At the LAK level, C on O's site in a stack of monoclinic HfO2(010) between Mo(110) electrodes with 5.6 more O per nm² (10.0 Å from the electrode's outer plane at interface 1, in the monoclinic HfO2, at a site bonded to 3 Hf, 9.4×10¹³ per cm²) (remark: one site in one model) shows a defect charge state q at the Fermi level of the electrode of -2 e, a number of electrons transferred from the defect to the electrode (Bader) of -0.79 and a charge state of the C atom by Bader charge partitioning of -1.88 e. At the HSE06 level, H_O in the TiN(001)–m-ZrO2(010)–TiN(001) capacitor stack with 5.5 surplus O per nm² (interface 1, m-ZrO2 side, 10.0 Å from the electrode's surface plane, site bonded to 3 Zr, 9.2×10¹³ /cm²) (remark: one site in one model) shows a defect charge state q at the Fermi level of the electrode of 1 e, a number of electrons transferred from the defect to the electrode (Bader) of 0.38, a shortest bond distance from the H atom, to a neighboring Zr of 2.13 Å and a charge state of the H atom by Bader charge partitioning of -0.63 e. According to r2SCAN, interstitial O in a stack of monoclinic HfO2(001) between TaN(001) electrodes (7.5 Å from the electrode's outer plane at interface 1, in the monoclinic HfO2, 7.5×10¹³ per cm²) (remark: one site in one model; the defect moves or rebonds away from this site) has a defect charge state q at the Fermi level of the electrode of 0.00 e, a number of electrons transferred from the defect to the electrode (Bader) of 0.01, a charge state of the O atom by Bader charge partitioning of -1.36 e and a shortest bond distance from the O atom, to a neighboring Hf of 2.05 Å. According to r2SCAN, N-for-O substitution in the TiN(001)/a-HfO2/TiN(001) stack (excess O: 5.2 nm⁻²) (interface #1, 9.5 Å from the electrode's outermost atomic layer, in amorphous HfO2, CN = 4 (Hf), 8.6×10¹³/cm²) (remark: one site in one model) has a defect charge state q at the Fermi level of the electrode of -1 e, a number of electrons transferred from the defect to the electrode (Bader) of -0.31, a charge state of the N atom by Bader charge partitioning of -1.74 e and a shortest bond distance from the N atom, to a neighboring Hf of 2.05 Å.